Computed values

At the r2SCAN level, a 2D form of zirconium ditelluride shows a vacuum work function of 4.93 eV.
At the LDA level, a sheet of VTe2 (two layers, turned 180°, Te over Te) (remark: doubtful) shows a vacuum work function of 4.90 eV.
At the rev-vdW-DF2 level, a 2D form of GeSb2STe3 (bilayer, one layer rotated by 180°, Te directly above Sb) (remark: doubtful: the k-mesh, or the interpolation on it, may be too coarse) shows a vacuum work function of 4.43 eV.
According to LDA, a 2D form of Al2GeI2 (parallel-stacked bilayer, I on top of Ge) has a vacuum work function of 4.81 eV.
According to SCAN, a 2D form of hafnium ditelluride (bilayer, one layer rotated by 180°, Te directly above Hf) has a vacuum work function of 4.85 eV.
According to r2SCAN, a 2D form of TaSSe (remark: doubtful) has a vacuum work function of 5.83 eV.
At the HSE06 level, a 2D form of carbon (remark: doubtful) shows a vacuum work function of 4.29 eV.
At the LDA level, a 2D form of zinc thioaluminate (bilayer, one layer rotated by 180°, S directly above Al) (remark: doubtful) shows a vacuum work function of 3.44 eV.
According to LDA, a 2D form of tantalum disulfide has a vacuum work function of 6.25 eV.
According to PBE+D3(BJ), a 2D form of vanadium disulfide (bilayer, 180° twist, S above a hollow site) has a vacuum work function of 5.97 eV.
According to PBE+D3(BJ), a 2D form of SnSeTe (remark: doubtful) has a vacuum work function of 5.27 eV.
At the PBE+D3 level, a 2D form of AuInSe2 (bilayer, one layer rotated by 180°, Au directly above In) (remark: doubtful) shows a vacuum work function of 4.12 eV.